We ran DFT-r2SCAN on Fe_Y in rhombohedral YOF and found that its nearest-neighbour Fe–O distance, charge state +3 is 1.64 angstrom, its Δr(Fe) from the lattice site, q = +3 is 0.72 angstrom, its nearest-neighbour Fe–O distance, charge state +2 is 1.71 angstrom, its Δr(Fe) from the lattice site, q = +2 is 0.71 angstrom, its nearest-neighbour Fe–O distance, charge state +1 is 1.78 angstrom and its Δr(Fe) from the lattice site, q = +1 is 0.63 angstrom.

When Fe_i in polar orthorhombic ZrO2 is calculated with DFT-HSE06, the nearest-neighbour Fe–O distance, charge state +4 is 1.81 angstrom, the nearest-neighbour Fe–O distance, charge state +3 is 1.92 angstrom, the nearest-neighbour Fe–O distance, charge state +2 is 1.88 angstrom, the nearest-neighbour Fe–O distance, charge state +1 is 1.93 angstrom, the nearest-neighbour Fe–O distance, charge state 0 is 1.91 angstrom and the nearest-neighbour Fe–O distance, charge state -1 is 1.96 angstrom.

When interstitial Fe in ferroelectric LiTaO3 (R3c) is calculated with DFT-r2SCAN (remark: the guest may have taken a host atom's site), the nearest-neighbour Fe–O distance, charge state +5 is 1.83 angstrom, the nearest-neighbour Fe–O distance, charge state +3 is 1.95 angstrom, the nearest-neighbour Fe–O distance, charge state +2 is 2.04 angstrom and the nearest-neighbour Fe–O distance, charge state +1 is 2.03 angstrom.